{"formula": "Na6OTe5", "sg": "P31m", "xc": "PBEsol", "density [g/cm³]": 3.612, "mean distance to the nearest neighbour [Å]": 2.673, "lattice constant a [Å]": 8.259, "lattice constant c [Å]": 6.163, "mean distance from the Te site to its first shell of neighbours [Å]": 2.797}
{"formula": "Sb3ScTe6", "sg": "R3m", "xc": "PBE+D3(BJ)", "density [g/cm³]": 6.344, "mean distance to the nearest neighbour [Å]": 2.974, "lattice constant a [Å]": 4.215, "lattice constant c [Å]": 60.00, "mean distance from the Sc site to its 6 nearest neighbours [Å]": 2.939}
{"formula": "F3Fe2O", "sg": "Pmn21", "xc": "PBE", "remark": "not the ground state", "density [g/cm³]": 4.242, "mean distance to the nearest neighbour [Å]": 2.004, "lattice constant a [Å]": 3.108, "lattice constant b [Å]": 9.643, "lattice constant c [Å]": 4.824, "shortest distance from Fe to another atom [Å]": 1.911}
{"formula": "ReSnTe4", "sg": "P3m1", "xc": "rev-vdW-DF2", "density [g/cm³]": 7.960, "mean distance to the nearest neighbour [Å]": 2.840, "lattice constant a [Å]": 3.972, "lattice constant c [Å]": 12.45, "mean distance from the Re site to its 6 nearest neighbours [Å]": 2.730}
{"formula": "Al6CoPt", "sg": "P-6m2", "xc": "PBE", "density [g/cm³]": 5.705, "mean distance to the nearest neighbour [Å]": 2.466, "lattice constant a [Å]": 4.264, "lattice constant c [Å]": 7.688, "mean distance from the Pt site to its 11 nearest neighbours [Å]": 2.690}
{"formula": "CaCdHg6S8", "sg": "P-42m", "xc": "r2SCAN", "density [g/cm³]": 6.278, "mean distance to the nearest neighbour [Å]": 2.574, "lattice constant a [Å]": 5.971, "lattice constant c [Å]": 11.96, "mean distance from the Hg site to its 4 nearest neighbours [Å]": 2.575}
{"formula": "MnFe2PdNi8", "sg": "P4mm", "xc": "PBE", "density [g/cm³]": 8.823, "mean distance to the nearest neighbour [Å]": 2.514, "lattice constant a [Å]": 3.609, "lattice constant c [Å]": 10.73, "mean distance from the Pd site to its 12 nearest neighbours [Å]": 2.582}
{"formula": "HfSe4Zr", "sg": "Cmmm", "xc": "PBEsol", "density [g/cm³]": 6.335, "mean distance to the nearest neighbour [Å]": 2.613, "lattice constant a [Å]": 9.026, "lattice constant b [Å]": 9.036, "lattice constant c [Å]": 3.764, "mean distance from the Zr site to its 6 nearest neighbours [Å]": 2.652}
{"formula": "MnS2", "sg": "Pa-3", "lab value": "MnS2 (hauerite, Pa-3): density = 3.4816 g/cm³ (X-ray)", "xc": "PBEsol", "density [g/cm³]": 4.920, "mean distance to the nearest neighbour [Å]": 2.255, "lattice constant a [Å]": 5.437, "shortest distance from Mn to another atom [Å]": 2.264}
{"formula": "SSc4Se3", "sg": "Pm-3m", "xc": "PBE", "density [g/cm³]": 4.693, "mean distance to the nearest neighbour [Å]": 2.708, "lattice constant a [Å]": 5.415, "mean distance from the Sc site to its 6 nearest neighbours [Å]": 2.708}
{"formula": "YTi3N4", "sg": "Pm-3m", "xc": "PBE", "density [g/cm³]": 5.493, "mean distance to the nearest neighbour [Å]": 2.217, "lattice constant a [Å]": 4.435, "mean distance from the Y site to its 6 nearest neighbours [Å]": 2.217}
{"formula": "SrCdAsBr", "sg": "Pmm2", "xc": "PBEsol", "density [g/cm³]": 4.949, "mean distance to the nearest neighbour [Å]": 2.830, "lattice constant a [Å]": 4.522, "lattice constant b [Å]": 6.046, "lattice constant c [Å]": 4.355, "mean distance from the Br site to its 4 nearest neighbours [Å]": 3.139}